Simulation summary

TiF4* + H* → TiF3* + HF* on Ti5Si3(0001) (Si/Ti termination) / rev-vdW-DF2 (remark: the program warned about an electronic state) / breaking Ti-F bond distance at the TS 2.10 Å / F-H separation at the saddle point for the nascent bond 1.23 Å / absolute value of the transition-state imaginary frequency, frozen slab 1088 1/cm / net charge on the adsorbate at the saddle point (Bader partitioning) -1.01 e / zero-point energy correction to the forward activation energy -0.10 eV